{"compound": "TiS2", "space_group": "P-3m1, No. 164", "method": "PBE+D3(BJ)", "mean Fermi velocity ⟨vF⟩ [10⁵ m/s]": 3.351}
{"compound": "BiIn", "space_group": "P4/nmm, No. 129", "system": "+1.5% biaxial (001) strain at constant perpendicular cell length", "method": "PBE", "remark": "doubtful: the k-mesh, or the interpolation on it, may be too coarse", "mean Fermi velocity ⟨vF⟩ [10⁵ m/s]": 5.914}
{"compound": "YScAl2N4", "space_group": "Pmm2", "method": "PBE", "orientationally averaged effective hole mass (harmonic average) [m0]": 0.426}
{"compound": "IrMo", "space_group": "P-6m2, No. 187", "method": "r2SCAN", "density [g/cm³]": 16.15, "mean nearest-neighbour distance [Å]": 2.744, "a-axis lattice constant [Å]": 2.770, "c [Å]": 4.459, "shortest Ir–X distance (X any atom) [Å]": 2.744}